{"compound": "CaSnO2S", "space_group": "P4mm", "system": "(110) surface, ending in half a plane of O over CaSnS, from the bulk band edges", "method": "r2SCAN meta-GGA", "electron affinity [eV]": 6.01}
{"compound": "delafossite copper(I) gallium oxide", "system": "V_Ga", "method": "r²SCAN with HSE06 band edges", "remark": "further charges may be stable", "unpaired electrons (charge -1)": 2, "unpaired electrons (charge -2)": 1, "unpaired electrons (charge -3)": 0.00}
{"compound": "monoclinic Cu2HgSiTe2Se2", "space_group": "C2, monoclinic", "system": "(001) facet, top layer half a layer of Hg, then Te, from the bulk band edges", "method": "HSE06 hybrid DFT", "ionization energy [eV]": 5.00}
{"compound": "monoclinic Sc2Cr4Al3C3", "space_group": "C2/c, monoclinic", "system": "(20-1) facet, top layer Cr, then C and Sc", "method": "r2SCAN meta-GGA", "work function [eV]": 3.93}
{"compound": "wurtzite AlN", "space_group": "P63mc", "system": "Ge on Al's site next to Y on Al's site", "method": "r2SCAN meta-GGA", "binding energy (positive if they attract) (Ge_Al(+1) + Y_Al(0) → Ge_Al–Y_Al(+1)) [eV]": 0.03}
{"compound": "stannite CZGeSe", "space_group": "I-42m, tetragonal", "system": "Sb_Ge", "method": "r²SCAN with HSE06 band edges", "unpaired electrons (charge +1)": 0.00, "unpaired electrons (charge 0)": 1}
{"compound": "C18H4CuF10N2O4", "space_group": "P-1", "method": "r²SCAN+rVV10", "magnetic moment [μB per atom]": 0.00}
{"compound": "rhombohedral K3MnCrO8", "space_group": "R3m, rhombohedral", "system": "Mn_i", "method": "r²SCAN with HSE06 band edges", "remark": "further charges may be stable", "unpaired electrons (charge +1)": 2}
{"compound": "monoclinic In2SnSe4", "space_group": "C2/m, monoclinic", "system": "(20-1) facet, top layer Se, then In, Se and Sn", "method": "r²SCAN+rVV10", "outer atoms move out from slab middle (Se) [Å]": 0.14}
{"compound": "rutile SnO2", "space_group": "P42/mnm", "system": "interstitial O", "method": "r²SCAN with HSE06 band edges", "emission width at 300 K (electron capture at charge +1) [eV]": 0.61}
{"compound": "monoclinic C6H6O4", "space_group": "P2_1/m, monoclinic", "system": "(001) facet, top layer H, then H, C and 2 H, from the bulk band edges", "method": "HSE06 hybrid DFT", "electron affinity [eV]": 1.94}
{"compound": "tetragonal CuInGeSe4", "space_group": "I-4, tetragonal", "system": "V_In", "method": "r²SCAN+rVV10 with HSE06 band edges", "remark": "further charges may be stable", "transition level above valence band (0/-1) [eV]": 0.07, "transition level below conduction band (0/-1) [eV]": 1.67, "transition level above valence band (-2/-3) [eV]": 1.02, "transition level below conduction band (-2/-3) [eV]": 0.71}
{"compound": "rhombohedral EuCuO2", "space_group": "R-3m, rhombohedral", "method": "r2SCAN meta-GGA", "nearest neighbours (Cu–O) [Å]": 1.79, "nearest neighbours (Eu–O) [Å]": 2.35}
{"compound": "orthorhombic Sr3Se2S", "space_group": "Immm, orthorhombic", "system": "(103) facet, top layer Sr3Se2S, then Sr3Se2S, from the bulk band edges", "method": "HSE06 hybrid DFT", "ionization energy [eV]": 5.06}
{"compound": "cubic diamond (carbon)", "system": "Mg_i", "method": "r²SCAN with HSE06 band edges", "remark": "further charges may be stable", "zero phonon line (electron capture at charge +2) [eV]": 3.04, "relaxation energy (electron capture at charge +2) [eV]": 1.22, "mean phonon energy (electron capture at charge +2) [meV]": 48, "lower bound on the Huang Rhys factor (electron capture at charge +2)": 25.3, "classical barrier to nonradiative capture (electron capture at charge +2) [eV]": 0.67, "emission peak if radiative (electron capture at charge +2) [eV]": 1.82}
{"compound": "parawollastonite (monocalcium silicate)", "system": "Gd_Ca, on the 4e position, fractional coordinates 0.03, 0.12, 0.25", "method": "r²SCAN with HSE06 band edges", "unpaired electrons outside 4f shells (charge +1)": 0.00, "unpaired electrons outside 4f shells (charge 0)": 1, "unpaired electrons outside 4f shells (charge -1)": 0.00}